DFT results

compound & symmetry & method & root-mean-square Fermi velocity [×10⁵ m/s] & figure of merit ρ$_{0λ}$ [×10⁻¹⁶ Ω m²] \\
\hline
Ca$_{12}$AgZn$_6$ & Im$\bar{3}$, no. 204 & DFT (r2SCAN) & 2.68 & 29.8 \\